Simulation summary

crystal, case, theory, remark, ¹⁴N NQCC [MHz], local spin population from Voronoi analysis [electrons]
β-trisilicon tetranitride, "Va_N–H_i pair, charge +1, spin 1/2, on the N site with 3 Si at a mean 1.73 Å, about Cs symmetry, nucleus: N with 3 Si at 1.71 to 1.75 Å, 1.71 Å from the atom with the most spin, mean of 2 alike", r2SCAN on HSE06 geometries, this charge is never the stable one, -2.21, 0.040